With rev-vdW-DF2, we obtain for KGaSnS$_4$ in I$\bar{4}$ (+1.5% (001) biaxial strain, out-of-plane dimension fixed) an E(ε) − E(0) of 2.055 meV per atom and an average of the two in-plane principal stresses (tension taken as positive) of 0.760 GPa.

With PET-OMAD-S (machine-learned potential), we obtain for Ga$_4$Al$_2$BP$_7$ in R3m a lowest zone-center optical phonon frequency (negative if imaginary) of 45.34 1/cm, an average κ$_L$ at room temperature of 17.07 W/(m·K), a κ$_{lat}$ ⊥ c at room temperature of 17.88 W/(m·K), a lattice contribution to the c-axis thermal conductivity at room temperature of 15.47 W/(m·K) and an average lattice thermal conductivity of the isotopically pure crystal at room temperature of 17.38 W/(m·K).

With HSE, we obtain for TaMoRuPt in Pmmm a computed electronic band gap of 0.00 eV.

Calculations on SrPdSb in P$\bar{6}$m2 (uniaxial strain ε = +1% along [1$\bar{1}$00]) with PET-OMAD-S (machine-learned potential) yield a mean atomic volume of 26.2 Å3/atom.

With r2SCAN+D4, we obtain for B4 zinc(II) oxide (under biaxial strain of -0.75% in the (10$\bar{1}$0) plane) an E(ε) − E(0) of 0.762 meV per atom and an average of the two in-plane principal stresses (tension taken as positive) of -1.383 GPa.

Calculations on RbNaHgF$_6$ in P312 with DFT-LDA (remark: doubtful: a missing or small moment may come from starting with too little spin, or none) yield a ΔH$_f$ of -1.99 eV atom⁻¹.

With GGA-PBEsol, we obtain for antifluorite dimagnesium carbide (under biaxial strain of +1.5% in the (110) plane) an E(ε) − E(0) of 3.995 meV per atom and an average of the two in-plane principal stresses (tension taken as positive) of 3.147 GPa.

With r²SCAN, we obtain for Ga$_3$AlP$_3$N in Pm a mean atomic volume of 17.5 Å3/atom.